crystal & case & functional & remark & result \\
\hline
clean wurtzite ZnO(10-10) slab & ordered monolayer of the alcohol C8H18O (R-OH → RO* + H*, R = octyl, H* on a surface anion), 3.98 molecules per nm², 2 per cell & r2SCAN+rVV10 on rev-vdW-DF2 geometries & not checked against measurements; protons moved, so the layer isn't quite the equation's product & average reaction energy per adsorbate (uncoated surface and gas as reference, negative = favourable) -2.09 eV \\
HfS2 (P-3m1) with P on 5.56% of the S sites (1.7×10²¹ cm⁻³) & bulk layered crystal, periodic array of neutral dopants, at the undoped r2SCAN+rVV10 lattice & r2SCAN+rVV10 & not checked against measurements & mean Δa/a0 (free cell) -0.511 %; c-axis strain εc for an unconstrained cell -1.895 %; eigenstrain perpendicular to the c axis 0.181 %; lattice strain Δa/a0 normalised by the number of dopant atoms per unit volume -3.09 Å³; computed change in Eg due only to the lattice strain from the dopants -0.074 eV \\